[LAK ΔSCF on r²SCAN geometries] amorphous InGaZnO4 of low density (5.24 g/cm³), In atom (with a share of the trapped electrons; neighbours O at 2.08, 2.21 and 2.25 Å; nearest metal Zn at 2.66 Å; 2.96 Å from the defect) at interstitial H (charge -1; as a hydroxyl; nearest metals Ga at 2.5 Å, In at 2.6 Å, In at 2.9 Å, Ga at 2.9 Å and In at 3.0 Å) (remark: not checked against measurements; a learned potential made the glass; metals trap two of the electrons, and in HSE06 such forms are almost never as stable as charge +1; includes a lasting rearrangement of the glass; without the cell's charged background, about 0.2 eV higher per unit of positive charge): core-level In 3d binding-energy shift (relative to its element's mean in the defect-free film) = -0.18 eV